{"formula": "Sc2PSe", "sg": "No. 59", "xc": "TPSS", "remark": "doubtful: it includes the strain energy of another functional's geometry", "formation energy [eV per atom]": -1.73}
{"formula": "BaScP2O8", "sg": "No. 164", "xc": "MACE-MPA-0 (machine-learned potential)", "lowest optical phonon at the zone centre (negative if imaginary) [cm⁻¹]": 62.38}
{"formula": "K2PdH6", "sg": "Fm-3m", "xc": "PET-MAD-S 1.6 (machine-learned potential)", "bulk modulus [GPa]": 18}
{"formula": "BaAu2HfSe4", "sg": "No. 23", "xc": "HSE06", "theoretical band gap [eV]": 1.99}
{"formula": "V5Au7", "sg": "C2/m", "xc": "PBEsol", "volume [Å³ per atom]": 15.3}
{"formula": "NaSrHfNbO6", "sg": "No. 216", "case": "under biaxial strain of +2% in the (001) plane", "xc": "PBEsol", "remark": "doubtful", "hole mass (harmonic mean over directions) [m_e]": 1.484}
{"formula": "PuCoC2", "sg": "No. 38", "case": "under biaxial strain of +2.25% in the (001) plane, other dimensions fixed", "xc": "PBEsol+SOC", "net magnetic moment [μB per atom]": 1.09}
{"formula": "Co3CuAl4", "sg": "P4/mmm", "xc": "MACE-MPA-0 (machine-learned potential)", "elastic constant C44 [GPa]": 118.0, "Poisson's ratio (Hill average)": 0.280, "longitudinal speed of sound in a polycrystal [km/s]": 6.918, "transverse speed of sound in a polycrystal [km/s]": 3.823, "elastic Debye temperature [K]": 555.3}
{"formula": "Sr2Cu2O5", "sg": "No. 55", "case": "under uniaxial strain of -3% in the [001] direction, other dimensions fixed", "xc": "HSE06", "remark": "doubtful", "theoretical band gap [eV]": 0.82}
{"formula": "wurtzite cadmium selenide", "sg": "No. 186", "case": "+2.25% shear deformation between [0001] and [11-20]", "xc": "MACE-MPA-0 (machine-learned potential)", "energy relative to the unstrained cell [meV/atom]": 0.538, "shear stress [GPa]": 0.253}
{"formula": "Au2CoSn", "sg": "No. 216", "xc": "PBEsol", "net magnetic moment [μB per atom]": 0.31}
{"formula": "Ag4Au5Pd", "sg": "No. 10", "xc": "PBEsol", "theoretical band gap [eV]": 0.00}
{"formula": "Ir2Ni2GeSi", "sg": "P4mm", "xc": "PBEsol", "lowest optical phonon at the zone centre (negative if imaginary) [cm⁻¹]": 75.77}
{"formula": "In4Al3P6Sb", "sg": "No. 160", "xc": "vdW-DF2", "formation energy [eV per atom]": -0.39}
{"formula": "La2As", "sg": "No. 139", "xc": "MACE-MPA-0 (machine-learned potential)", "remark": "without LO-TO splitting", "highest zone-center phonon frequency [cm⁻¹]": 143}
{"formula": "MgZnC2N4", "sg": "No. 166", "xc": "GW (G₀W₀@r²SCAN)", "theoretical band gap [eV]": 4.99}